Compound; Symmetry; Case; Functional; Fe off-site displacement Δr [Å]
indium phosphide; -; Fe dopant on an In site (Fe_{In}), neutral defect with 5 unpaired electrons; r2SCAN; 0.00
monoclinic HfO2; P21/c; Fe on Hf's site, charge -1, 5 unpaired electrons; r2SCAN; 0.10
4H-silicon carbide; -; Fe dopant on a C site (Fe_{C}), 4H structure, Fe displaced from the quasi-cubic C site on relaxation, defect charge +2, 2 unpaired spins; r2SCAN; 1.00